Calculated properties

- CsRbK₂Sb₂O₅ [Cm, no. 8]: r2SCAN formation energy -1.65 eV/atom
- Rb₃AgMo₂O₈ [P3̄m1, no. 164]: r2SCAN formation energy -2.03 eV/atom
- Y₃Ag₄Zn₂ [C2/m, no. 12]: r2SCAN formation energy -0.32 eV/atom
- La₅Ru₃ [P1̄, no. 2]: r2SCAN formation energy -0.27 eV/atom
- CuIn₅S₈ [P4̄2m, no. 111]: r2SCAN formation energy -0.70 eV/atom
- Ba₃La₂Ge₄ [P2₁/c, no. 14]: r2SCAN formation energy -0.82 eV/atom
- Pt₂Cu₃Zn₄ [C2/m, no. 12]: r2SCAN formation energy -0.35 eV/atom
- Ca₂FeRuB₂ [P4̄m2, no. 115]: r2SCAN+rVV10 formation energy -0.24 eV/atom
- SrCoRhGe2 [I-4m2]: r2SCAN formation energy -0.58 eV/atom
- Sr₂InTeO₆ [P2₁/c, no. 14]: r2SCAN formation energy -2.17 eV/atom
- Ba2PuTaO6 [Fm-3m]: r2SCAN formation energy -3.31 eV/atom
- Zr₆MnAu₂ [P6̄2m, no. 189]: r2SCAN formation energy -0.26 eV/atom